First-principles data

According to HISS + transition-state theory with r2SCAN prefactors, amorphous InGaZnO4 containing an H_i defect (per-site values, averaged) (remark: a learned potential made the glass; not checked against measurements; in r2SCAN it would probably ionise first at some sites) has a log10 of the lowest-barrier hop's rate per second (charge -1, H moves among the metals, at 100 °C) of 1.7, a log10 of the lowest-barrier hop's rate per second (charge -1, H moves among the metals, at 250 °C) of 5.0 and a log10 of the lowest-barrier hop's rate per second (charge -1, H moves among the metals, at 400 °C) of 6.8.